Simulation summary

LaLuGeI2, sheet
functional: PBE
remark: doubtful
electron affinity: 4.22 eV

Br1 N1 Zr1, two-dimensional (2D) nanosheet, -2% biaxial strain in its plane
functional: RPBE
electron affinity: 4.53 eV

ordered In$_{0.5}$Ga$_{0.5}$S, two-dimensional (2D) nanosheet, +2% biaxial strain in its plane
functional: r2SCAN
remark: doubtful
electron affinity: 4.42 eV

HfTiS2Se2, sheet, +2.4% uniaxial strain along a shortest lattice vector
functional: PBE
electron affinity: 5.37 eV

As2 Te3, two-dimensional (2D) nanosheet, +0.8% biaxial strain in its plane
functional: r²SCAN+D3(BJ)
electron affinity: 4.18 eV

Pt1 Te2, two-dimensional (2D) nanosheet, +2.25% uniaxial strain along a shortest lattice vector
functional: PBEsol
electron affinity: 4.09 eV

B1 N1, two-dimensional (2D) nanosheet, +3% biaxial strain in its plane
functional: HSE06
electron affinity: 1.03 eV

CaCl2, sheet
functional: HSE06@PBE
electron affinity: 1.59 eV

CrMoO6, sheet
functional: HSEsol
remark: doubtful: the run may have ended in a false, metastable or unconverged electronic or spin state
electron affinity: 7.67 eV

Ga4TeSeS2, sheet
functional: PBE
remark: doubtful
electron affinity: 3.95 eV

S4 Sn1 Zr1, two-dimensional (2D) nanosheet
functional: PBEsol
electron affinity: 6.36 eV

S3 Sb4 Se1 Te2, two-dimensional (2D) nanosheet, +2.4% uniaxial strain in its plane, at right angles to a shortest lattice vector, other dimensions held
functional: HSE06@PBE
remark: doubtful
electron affinity: 4.43 eV

Bi2 Ge1 S4, two-dimensional (2D) nanosheet
functional: r2SCAN
remark: doubtful
electron affinity: 6.08 eV

Cd1 Se1, two-dimensional (2D) nanosheet
functional: LDA
remark: doubtful
electron affinity: 4.10 eV

ZrTiSe4, sheet, +1.6% biaxial strain in its plane
functional: PBE
electron affinity: 5.37 eV

Sb2 Se1 Te2, two-dimensional (2D) nanosheet
functional: MS2
electron affinity: 4.28 eV